Computed values

Crystal & Space group & System & Theory & Remark & Result & experiment \\
\hline
Ga4Ca5Ge & P4/mmm & on the lattice of Ca5Ga4Sn & HISS+SOC & - & theoretical band gap 0.0 eV & - \\
Co8Fe2WNb & P-4m2 & +0.75% biaxial strain in the (100) plane & r2SCAN & - & magnetic moment 1.4 μB/atom & - \\
CrHf2Si2 & C2/m & spins ferromagnetic & LDA & - & density of states within about 0.4 eV of the Fermi level 0.736 states/eV per atom; spin polarisation near the Fermi level 4.30 %; largest spin moment on one atom 0.763 μB & - \\
PbAu2Gd & Fm-3m & - & HSE06 & - & theoretical band gap 0.0 eV & - \\
SrOs2O6 & P63/mcm & - & PBEsol & - & elastic constant C44 28.16 GPa; Poisson's ratio (Hill average) 0.357; longitudinal speed of sound in a polycrystal 4.397 km/s; transverse speed of sound in a polycrystal 2.072 km/s; elastic Debye temperature 288.3 K & - \\
Cu2Cd3Ca2 & C2/m & +0.8% biaxial strain in the (001) plane & r2SCAN & - & longest distance from Cd to its first shell of neighbours 3.433 Å; strain normal to the (001) plane -0.767 % & - \\
Al3Ir7 & C2/m & +2% biaxial strain in the (010) plane, other dimensions held & r2SCAN & - & mean distance to the nearest neighbour 2.545 Å; shortest distance from Ir to its first shell of neighbours 2.536 Å; longest distance from Ir to its first shell of neighbours 3.046 Å & - \\
AlPt2Pd4La2 & C2/m & +2.4% uniaxial strain along [001] & r2SCAN & - & density of states within about 0.2 eV of the Fermi level 0.360 states/eV per atom; energy relative to the unstrained cell 3.417 meV/atom; uniaxial stress, positive in tension 2.425 GPa & - \\
PtHfSr2O6 & C2/m & - & PBEsol & - & formation energy -2.6 eV/atom & - \\
AgNa2CsO2 & I4/mmm & - & MACE-MPA-0 (machine-learned potential) & without LO-TO splitting & highest zone-center phonon 479 cm-1 & - \\
C16H8N2 & P-1 & at 4 GPa & SCC-DFTB+LJ (tight binding) & doubtful & hole mass (harmonic mean over directions) 5.657 m_e & - \\
Zn7CuO8 & P4/mmm & - & MACE-MPA-0 (machine-learned potential) & - & lowest optical phonon at the zone centre (negative if imaginary) 101.1 cm⁻¹ & - \\
cubic BaTiO3 & Pm-3m & at 16 GPa & GW (G0W0 from PBEsol) & - & theoretical band gap 3.4 eV & BaTiO3 (Pm-3m) at ambient pressure: band gap = 3.41 eV (thermal gap from high-temperature equilibrium conductivity (above 600 C), conductivity minimum vs PO2) \\
Al3SbAs2 & P-3m1 & P3m1 order with 33% unlike pairs & LDA & doubtful: it includes the strain energy of another functional's geometry & energy relative to the P-3m1 order with 33% unlike pairs 3.129 meV/atom & - \\
Bi3Pb7O2 & I4/mmm & - & vdW-DF-C09 & - & volume 28 Å³/atom & - \\
Cd5ZrSc4 & P4/mmm & - & PBEsol & - & density of states within about 0.2 eV of the Fermi level 1.071 states/eV per atom; shear modulus (Hill average) 35.00 GPa; Young's modulus (Hill average) 91.74 GPa; elastic constant C11 99.56 GPa; elastic constant C12 70.37 GPa; elastic constant C13 72.29 GPa & - \\